Calculated properties

At the rev-vdW-DF2//r2SCAN+rVV10 level, the reaction H2S(g) → S(surface) + H2(g) on S-adsorbed Ru(0001) (θ = 15.9 S/nm², initially adsorbate-free surface) (cell area 0.76 nm²) (remark: r2SCAN+rVV10 missed its lab check; a rebuilt layer, which a real surface needn't reach) shows an avg. reaction energy, zero to current coverage of -1.19 eV. At the r2SCAN+rVV10 level, butanoic acid adsorbed on amorphous HfO2 with 6.7 OH per nm² (1.19 nm² cell) (remark: not checked against measurements; one patch of a glass that a learned potential made) shows a molecular adsorption energy, E(surface + molecule) − E(surface) − E(molecule) of -1.59 eV.